Compound	Symmetry	Case	Functional	Remark	Result
Hf1 Mg1 Pt1 Zn1	P4_2/mmc	+3.6% (001) biaxial strain	r2SCAN+rVV10	-	DOS near EF (about ±0.2 eV) 0.387 states/eV per atom; half-trace of the in-plane stress tensor (compression negative) 3.980 GPa
Mo1 Ni1 V2	P4/mmm	under 1.5 GPa pressure	WC	-	DOS near EF (about ±0.2 eV) 1.276 states/eV per atom
Co2 La2 Ni1 Pt1	Pmma	0% unlike-species pairs, Pmma ordering	GGA-PBEsol	-	net spin moment 0.13 μB/atom
Cd1 Cl6 Cs1 Ga1	P312	-	GGA-PBEsol	-	cell volume per atom 31.2 Å3/atom
Co1 Cu1 Ti4	P4/mmm	-0.5% (110) biaxial strain	PBEsol+DMFT	-	max. long-lived d moment (PM state) 0.298 Bohr magnetons; largest equal-time local magnetic moment of any d shell 1.675 Bohr magnetons; quasiparticle mass enhancement 1/Z 1.323
As2 Ge1 Pb1	I-42d	-	M06-2X	-	calculated Eg (direct) 2.398 eV; median optical transition energy E_med 4.582 eV
Hf1 S1 Se5 V2	P3m1	using the HfZr2SSe5 cell parameters	PBEsol+DMFT	-	max. long-lived d moment (PM state) 1.376 Bohr magnetons; largest equal-time local magnetic moment of any d shell 2.099 Bohr magnetons; quasiparticle mass enhancement 1/Z 2.392
Mg1 N1 Ti3	Pm-3m	-	MS0	-	ΔEf -0.72 eV atom⁻¹
Co3 Si1 Te4	I-42m	-	GGA-PBEsol	-	calculated density 6.486 g/cc; ⟨dNN⟩ 2.438 Å; lattice parameter along the a axis 5.664 Å; unit cell dimension c 11.42 Å; ⟨d⟩ from the Co site to its 4 NNs 2.414 Å
Ti5Ir6Cu	Immm	-	MACE-MPA-0 (machine-learned potential)	-	polycrystalline shear modulus in the Voigt-Reuss-Hill approximation 85.92 GPa; Young's modulus E in the Hill approximation 229.3 GPa; ν (Hill average) 0.335; polycrystalline P-wave velocity 5.021 km s⁻¹; transverse sound velocity vt of the polycrystalline aggregate 2.503 km s⁻¹; Debye temperature from elastic constants 341.4 K
Rh2 Ru1 Sn3 U3	P-6	+1% (0001) biaxial strain	GGA-PBEsol	-	strain perpendicular to the (0001) plane -1.177 %
Ge1 S1 Se1	P6_3mc	-	rev-vdW-DF2	without LO-TO splitting	highest optical phonon frequency at Γ 341 cm-1
Hg1 K1 Se1	C2/m	-	GGA-PBEsol	-	cell volume per atom 30.2 Å3/atom
C5 Ti1 V4	R-3m	ε_biax = +2% in the (0001) plane, all other strains zero	r²SCAN	-	⟨dNN⟩ 2.106 Å; minimum first-shell distance around C 2.083 Å; maximum first-shell C–neighbour separation r_max 2.156 Å
At2 Hg1	I-42d	-	HISS	-	calculated E_gap 1.90 eV
NbTa3B4	Pmm2	-	HSE	-	calculated E_gap 0.00 eV